First-principles data

crystal  symmetry  system  functional  remark  result
zirconium silicide (ZrSi2)  Cmcm  Rh diffusing by the vacancy mechanism, on Si's site, paired with a Si vacancy, axes c < a < b  DFT (r2SCAN)  -  net atomic charge of Rh from Bader analysis, lowest-energy state -0.92 e; magnetic moment of Rh in the lowest-energy state 0 μB; ground-state relaxation volume -3.7 Å3; d_min(Rh-Si) in the lowest-energy configuration 2.52 Å; d_min(Rh-Zr) in the lowest-energy configuration 2.84 Å
extra Rh atom in organosilicate glass (SiCOH) with CH2 as a quarter of its bridges  -  total cell charge 0, mean over cells of the lowest-energy site  DFT (r2SCAN)  the glass is a bond-switching model  q_Bader(Rh) -0.01 e; net spin moment 1 μB